formula	space group	method	result
C$_{15}$H$_9$Cl$_2$NO$_3$	No. 2	r²SCAN+rVV10	electric field gradient V$_{zz}$ at N -2.45 ×10²¹ V/m²; (V$_{xx}$ − V$_{yy}$)/V$_{zz}$ at the N site 0.06; absolute value of the nuclear quadrupole coupling constant of nitrogen 1.21 MHz; highest NQR transition frequency for N 0.928 MHz
SrLaInO$_4$	No. 29	r2SCAN	electric field gradient V$_{zz}$ at Sr 6.14 ×10²¹ V/m²; (V$_{xx}$ − V$_{yy}$)/V$_{zz}$ at the Sr site 0.82; absolute value of the nuclear quadrupole coupling constant of strontium 45.3 MHz; highest NQR transition frequency for Sr 7.12 MHz; electric field gradient V$_{zz}$ at La 14.3 ×10²¹ V/m²; (V$_{xx}$ − V$_{yy}$)/V$_{zz}$ at the La site 0.72
Pd4Se	Fdd2	r2SCAN	electric field gradient V$_{zz}$ at Se -6.55 ×10²¹ V/m²; (V$_{xx}$ − V$_{yy}$)/V$_{zz}$ at the Se site 0.03
NaAg$_2$Cl$_4$	No. 74	r²SCAN+rVV10	electric field gradient V$_{zz}$ at Na -0.44 ×10²¹ V/m²; (V$_{xx}$ − V$_{yy}$)/V$_{zz}$ at the Na site 1; absolute value of the nuclear quadrupole coupling constant of sodium 1.12 MHz; highest NQR transition frequency for Na 0.643 MHz
TiAt2	P-3m1	r²SCAN+rVV10	electric field gradient V$_{zz}$ at Ti 3.68 ×10²¹ V/m²; (V$_{xx}$ − V$_{yy}$)/V$_{zz}$ at the Ti site 0.52; absolute value of the nuclear quadrupole coupling constant of titanium 22.0 MHz; highest NQR transition frequency for Ti 4.58 MHz; electric field gradient V$_{zz}$ at At 3.26 ×10²¹ V/m²; (V$_{xx}$ − V$_{yy}$)/V$_{zz}$ at the At site 0.73
1T-platinum ditelluride	-	r²SCAN+rVV10	electric field gradient V$_{zz}$ at Te -1.68 ×10²¹ V/m²; (V$_{xx}$ − V$_{yy}$)/V$_{zz}$ at the Te site 0.00
Ca$_5$Sn$_2$As	No. 140	r2SCAN	electric field gradient V$_{zz}$ at Sn 20.3 ×10²¹ V/m²; (V$_{xx}$ − V$_{yy}$)/V$_{zz}$ at the Sn site 0.41; electric field gradient V$_{zz}$ at As -0.67 ×10²¹ V/m²; (V$_{xx}$ − V$_{yy}$)/V$_{zz}$ at the As site 0.00; absolute value of the nuclear quadrupole coupling constant of arsenic 5.04 MHz; highest NQR transition frequency for As 2.52 MHz
Sc2AlGe2	Immm	r2SCAN	electric field gradient V$_{zz}$ at Sc -1.25 ×10²¹ V/m²; (V$_{xx}$ − V$_{yy}$)/V$_{zz}$ at the Sc site 0.07; absolute value of the nuclear quadrupole coupling constant of scandium 6.66 MHz; highest NQR transition frequency for Sc 1.43 MHz; electric field gradient V$_{zz}$ at Al -1.83 ×10²¹ V/m²; (V$_{xx}$ − V$_{yy}$)/V$_{zz}$ at the Al site 0.86
Au$_8$In$_2$Sb	No. 2	r2SCAN	electric field gradient V$_{zz}$ at In -5.41 ×10²¹ V/m²; (V$_{xx}$ − V$_{yy}$)/V$_{zz}$ at the In site 0.44; absolute value of the nuclear quadrupole coupling constant of indium 101 MHz; highest NQR transition frequency for In 16.6 MHz; electric field gradient V$_{zz}$ at Sb -10.6 ×10²¹ V/m²; (V$_{xx}$ − V$_{yy}$)/V$_{zz}$ at the Sb site 0.61
La$_4$Co$_2$Sn	No. 9	r2SCAN	electric field gradient V$_{zz}$ at Sn 6.26 ×10²¹ V/m²; (V$_{xx}$ − V$_{yy}$)/V$_{zz}$ at the Sn site 0.35
Fe5Co	C2/m	r2SCAN	electric field gradient V$_{zz}$ at Co 0.90 ×10²¹ V/m²; (V$_{xx}$ − V$_{yy}$)/V$_{zz}$ at the Co site 0.59; absolute value of the nuclear quadrupole coupling constant of cobalt 9.15 MHz; highest NQR transition frequency for Co 1.89 MHz
Tl2BaSnSe4	#121	r²SCAN+rVV10	electric field gradient V$_{zz}$ at Tl -12.5 ×10²¹ V/m²; (V$_{xx}$ − V$_{yy}$)/V$_{zz}$ at the Tl site 0.02; electric field gradient V$_{zz}$ at Ba -10.4 ×10²¹ V/m²; (V$_{xx}$ − V$_{yy}$)/V$_{zz}$ at the Ba site 0.00; absolute value of the nuclear quadrupole coupling constant of barium 59.1 MHz; highest NQR transition frequency for Ba 29.5 MHz
U2PtAl3	P63/mmc	r2SCAN	electric field gradient V$_{zz}$ at Al 1.83 ×10²¹ V/m²; (V$_{xx}$ − V$_{yy}$)/V$_{zz}$ at the Al site 0.20; absolute value of the nuclear quadrupole coupling constant of aluminum 6.49 MHz; highest NQR transition frequency for Al 1.93 MHz
Cs$_4$PuO$_5$	No. 79	r²SCAN+U	electric field gradient V$_{zz}$ at Cs -12.6 ×10²¹ V/m²; (V$_{xx}$ − V$_{yy}$)/V$_{zz}$ at the Cs site 0.69; absolute value of the nuclear quadrupole coupling constant of cesium 1.04 MHz; highest NQR transition frequency for Cs 0.212 MHz
Ba2CuZn	Amm2	r2SCAN	electric field gradient V$_{zz}$ at Cu -3.16 ×10²¹ V/m²; (V$_{xx}$ − V$_{yy}$)/V$_{zz}$ at the Cu site 0.93; absolute value of the nuclear quadrupole coupling constant of copper 16.8 MHz; highest NQR transition frequency for Cu 9.56 MHz; electric field gradient V$_{zz}$ at Zn 4.03 ×10²¹ V/m²; (V$_{xx}$ − V$_{yy}$)/V$_{zz}$ at the Zn site 0.99
Ni$_4$PdCu$_3$	No. 13	r2SCAN	electric field gradient V$_{zz}$ at Pd 0.59 ×10²¹ V/m²; (V$_{xx}$ − V$_{yy}$)/V$_{zz}$ at the Pd site 0.47; absolute value of the nuclear quadrupole coupling constant of palladium 9.42 MHz; highest NQR transition frequency for Pd 2.72 MHz